First-principles data

Formula & Symmetry & System & Functional & Result \\
\hline
AgAuS & P21/m & +2% biaxial strain in the (100) plane, other dimensions held & HSE06+D3(BJ) & calculated smallest direct gap 0.771 eV; energy relative to the unstrained cell 6.156 meV/atom; mean in-plane stress, positive in tension 2.266 GPa \\
Ba4O3 & P-43m & +2.4% biaxial strain in the (111) plane & r²SCAN+D3(BJ) & calculated smallest direct gap 0.526 eV \\